First-principles data

Ag2HgSnSTe3 in Cm, Ge on the Sn site, substitution level 1/4 by r²SCAN+rVV10 → substitutional energy 0.39 eV